Calculations on an O atom (bonded to 2 Ga and 1 Zn; 3.02 Å from the defect) at an O vacancy holding one H (charge -1; as H on metal; the missing O was bonded to 1 In, 1 Ga and 1 Zn; nearest metals Ga at 1.8 Å, Zn at 2.1 Å, In at 2.6 Å, Zn at 3.0 Å and Ga at 3.2 Å) in amorphous oxide with a metal composition of In:Ga:Zn = 1:2:1 with r²SCAN (remark: such values missed their lab check; a learned potential made the glass; it may ionize in a larger cell; metals trap two of the electrons, and in HSE06 such forms are almost never as stable as charge +1) yield a ¹⁷O quadrupolar coupling constant C_Q of -4.68 MHz and an electric field gradient asymmetry parameter of 0.84.

With r²SCAN, we obtain for an O atom (bonded to 3 Ga; 2.72 Å from the defect) at interstitial H (charge -1; as a hydroxyl; nearest metals Ga at 2.4 Å, Ga at 2.4 Å, Ga at 2.5 Å, Ga at 2.7 Å and In at 2.9 Å) in amorphous In-Ga mixed oxide with a molar In-to-Ga ratio of 1:2 (remark: such values missed their lab check; a learned potential made the glass; metals trap two of the electrons, and in HSE06 such forms are almost never as stable as charge +1; includes a lasting rearrangement of the glass) a ¹⁷O quadrupolar coupling constant C_Q of 6.06 MHz and an electric field gradient asymmetry parameter of 0.21.

With HSE06 on r2SCAN geometries, we obtain for an O atom (bonded to 2 In, 1 Ga and 1 Zn; 3.42 Å from the defect) at an O vacancy with one H 3.4 Å away (charge -1; as H on metal; the missing O was bonded to 3 In and 1 Ga; the metals nearest to the vacant site are Ga at 1.5 Å, Zn at 1.9 Å, Ga at 2.2 Å, Zn at 3.2 Å and Ga at 3.3 Å) in InGaZnO4 in the amorphous state (remark: such values missed their lab check; a learned potential made the glass; metals trap two of the electrons, and in HSE06 such forms are almost never as stable as charge +1; the sign means little, as η is near 1) a ¹⁷O quadrupolar coupling constant C_Q of 2.18 MHz.

Calculations on an O atom (bonded to 1 In and 2 Ga; to 2 In and 2 Ga without the defect; 2.84 Å from the defect) at an O vacancy (charge +2; the missing O was bonded to 2 In and 1 Zn; nearest metals In at 2.3 Å, Zn at 2.6 Å, Zn at 2.8 Å, In at 2.9 Å and Zn at 3.2 Å) in amorphous oxide with a metal composition of In:Ga:Zn = 2:1:2 with LAK on r2SCAN geometries (remark: such values missed their lab check; a learned potential made the glass) yield a ¹⁷O quadrupolar coupling constant C_Q of 2.84 MHz.

With LAK on r2SCAN geometries, we obtain for an O atom (bonded to 1 Ga and 3 Zn; 2.74 Å from the defect) at an O vacancy with one H 3.8 Å away (charge -1; as H on metal; the missing O was bonded to 2 Ga and 1 Zn; the metals nearest to the vacant site are Zn at 1.7 Å, Ga at 1.8 Å, Zn at 2.1 Å, Zn at 2.4 Å and Zn at 2.8 Å) in amorphous Ga-Zn mixed oxide with a molar Ga-to-Zn ratio of 1:2 (remark: such values missed their lab check; a learned potential made the glass; metals trap two of the electrons, and in HSE06 such forms are almost never as stable as charge +1; the sign means little, as η is near 1) a ¹⁷O quadrupolar coupling constant C_Q of 0.95 MHz.

With r²SCAN, we obtain for an O atom (bonded to 1 Ga and 3 Zn; 3.65 Å from the defect) at interstitial H (charge +1; as a hydroxyl; nearest metals Zn at 2.5 Å, Zn at 2.6 Å, Zn at 2.6 Å, Zn at 2.7 Å and Zn at 2.7 Å) in amorphous Ga-Zn oxide (Ga:Zn = 1:5) (remark: such values missed their lab check; a learned potential made the glass; includes a lasting rearrangement of the glass) a ¹⁷O quadrupolar coupling constant C_Q of 3.12 MHz and an electric field gradient asymmetry parameter of 0.64.

Calculations on an O atom (bonded to 1 Ga and 2 Zn; 3.94 Å from the defect) at an O vacancy holding one H (charge -1; as H on metal; the missing O was bonded to 2 Ga and 1 Zn; nearest metals Zn at 1.7 Å, Ga at 1.9 Å, Zn at 2.5 Å, Zn at 3.0 Å and Ga at 3.1 Å) in amorphous Ga-Zn mixed oxide with a molar Ga-to-Zn ratio of 1:1 with HSE06 on r2SCAN geometries (remark: such values missed their lab check; a learned potential made the glass; metals trap two of the electrons; includes a lasting rearrangement of the glass) yield a ¹⁷O quadrupolar coupling constant C_Q of 4.96 MHz.

Calculations on an O atom (bonded to 2 Ga and 1 Zn at 1.83 to 2.05 Å) in amorphous oxide with a metal composition of In:Ga:Zn = 2:1:1 (no defects, quench #8) with HSE06 on r2SCAN geometries (remark: such values missed their lab check; a learned potential made the glass) yield a ¹⁷O quadrupolar coupling constant C_Q of -5.30 MHz.

With LAK on r2SCAN geometries, we obtain for an O atom (bonded to 3 In and 1 Ga; 2.79 Å from the defect) at an O vacancy holding one H (charge +1; as H on metal; the missing O was bonded to 2 In and 1 Ga; nearest metals In at 1.9 Å, In at 2.1 Å, Ga at 2.7 Å, Ga at 3.1 Å and Ga at 3.4 Å) in amorphous oxide with a metal composition of In:Ga:Zn = 3:2:1 (remark: such values missed their lab check; a learned potential made the glass) a ¹⁷O quadrupolar coupling constant C_Q of -1.46 MHz.

With r²SCAN, we obtain for an O atom (bonded to 4 Zn; 3.62 Å from the defect) at interstitial H (charge -1; as a hydroxyl; nearest metals Zn at 2.1 Å, Zn at 2.3 Å, Zn at 2.4 Å, In at 2.5 Å and In at 2.7 Å) in amorphous oxide with a metal composition of In:Ga:Zn = 2:1:3 (remark: such values missed their lab check; a learned potential made the glass; the structure isn't a minimum in HSE06; metals trap two of the electrons, and in HSE06 such forms are almost never as stable as charge +1; includes a lasting rearrangement of the glass) a ¹⁷O quadrupolar coupling constant C_Q of 3.02 MHz and an electric field gradient asymmetry parameter of 0.77.

With LAK on r2SCAN geometries, we obtain for an O atom (bonded to 4 In; 2.91 Å from the defect) at an O vacancy (charge +2; the missing O was bonded to 3 In; nearest metals In at 2.3 Å, In at 2.5 Å, In at 2.8 Å, In at 3.2 Å and In at 3.2 Å) in amorphous In-Zn mixed oxide with a molar In-to-Zn ratio of 5:1 (remark: such values missed their lab check; a learned potential made the glass) a ¹⁷O quadrupolar coupling constant C_Q of 2.68 MHz.

With r²SCAN, we obtain for an O atom (bonded to 3 In and 1 Zn; to 4 In without the defect; 3.03 Å from the defect) at an O vacancy (charge +2; the missing O was bonded to 4 In; nearest metals In at 2.4 Å, In at 2.4 Å, In at 2.7 Å, In at 2.9 Å and Zn at 3.6 Å) in amorphous In-Zn mixed oxide with a molar In-to-Zn ratio of 2:1 (remark: such values missed their lab check; a learned potential made the glass) a ¹⁷O quadrupolar coupling constant C_Q of -2.76 MHz and an electric field gradient asymmetry parameter of 0.82.